* Pb3 Sn1 Te4 [Pm-3m]: r2SCAN+rVV10 (remark: doubtful: the gap is so narrow that the bands may be inverted) electron effective mass 0.08 m0
* Br6 Rb3 Sc1 [R-3]: GGA-PBEsol (remark: doubtful) electron effective mass 2.95 m0
* Cd1 Mg1 Te3 Zn1 [P6_3mc]: GGA-PBEsol electron effective mass 0.10 m0
* ZnCdGa4O8 [C2/m]: r2SCAN+D4 electron effective mass 0.24 m0
* Pd1 Pt3 Si4 Ti2 Zr2 [Fmm2]: GGA-PBEsol electron effective mass 0.53 m0
* BaSrSe2O8 [P-3m1]: r2SCAN+D3(BJ)-ATM electron effective mass 0.53 m0
* TiRhBi [F-43m]: vdW-DF electron effective mass 0.70 m0
* AuAlS2 [R-3m]: r²SCAN electron effective mass 0.32 m0
* Mg1 O4 Sn3 [I4mm]: r2SCAN+rVV10 electron effective mass 0.32 m0
* Al1 O3 Sc1 [Pmn2_1]: HLE17 (remark: doubtful) electron effective mass 3.23 m0
* Ca4 Ga2 O13 Sc4 [I-42m]: r²SCAN electron effective mass 0.50 m0
* Ge1 Hg1 Rb2 Se4 [I-4]: r2SCAN+D3(BJ) electron effective mass 0.33 m0
* CsInO2 [R-3m]: PBEsol+D3 electron effective mass 0.28 m0
* Be3 Hg1 S2 Se2 [Pmm2]: r²SCAN electron effective mass 0.30 m0
* O4 Si1 Ti1 [I-4m2]: GGA-PBEsol (remark: doubtful) electron effective mass 1.06 m0
* Na2SnCl5F [Cm]: GGA-PBEsol electron effective mass 0.59 m0
* As3 Ba1 Mg2 P1 Sr3 [Cm]: GGA-PBEsol (remark: doubtful) electron effective mass 0.39 m0
* Ac1 Cu1 O6 Se1 [P312]: GGA-PBEsol electron effective mass 1.26 m0
* kesterite-type Li2CuPS4: GGA-PBEsol (remark: doubtful) electron effective mass 1.23 m0
* O6 Pb3 Si1 [R-3]: GGA-PBEsol electron effective mass 2.00 m0
* H1 Na1 Se1 [R-3m]: GGA-PBEsol electron effective mass 0.29 m0
* Sc2InAl2N5 [I4mm]: LDA electron effective mass 0.25 m0
* Br2 Hg1 I2 Li2 [P1]: TM electron effective mass 0.48 m0
* AlNbO4 [F-43m]: GGA-PBEsol electron effective mass 2.30 m0